r2SCAN run on copper dialuminide (I4/mcm), freestanding 1.12-nm-thick (101)-oriented thin film, 18 atomic planes, both surfaces ending in Al 0.34 Å above the adjacent Cu plane as cut, ordered N overlayer adsorbed on the upper surface at a coverage of 4.3 atoms nm⁻² (remark: this method missed its lab check on elements' work functions; partly reconstructed from the ideal cut) finished: work function Φ averaged over both faces = 4.46 eV
r²SCAN+rVV10 run on Br/Rh(100) with 10.5 Br atoms nm⁻² adsorbed on the originally clean surface, A = 1.15 nm² per surface cell (remark: a rebuilt layer, which a real surface needn't reach; its electronic state is in doubt; r2SCAN+rVV10's magnetism here may be an artefact; this method missed its lab check on level shifts) finished: φ = 6.31 eV, modification-induced work function change, ΔΦ = 1.11 eV
r2SCAN run on silver (Fm-3m), freestanding 0.71-nm-thick (111)-oriented thin film, 3-atomic-layer slab, ordered O adsorption on the top side at a coverage of 6.9 × 10¹⁴ atoms/cm² (remark: this method missed its lab check on elements' work functions; magnetic here, unlike the bulk, perhaps spuriously) finished: work function Φ averaged over both faces = 5.49 eV
RPBE on rescaled r²SCAN geometries run on rhenium (P63/mmc), freestanding 0.22-nm-thick (0001)-oriented thin film, number of atomic layers N = 1 (remark: this method missed its lab check on elements' work functions; the relaxation wasn't fully converged) finished: electron work function = 5.45 eV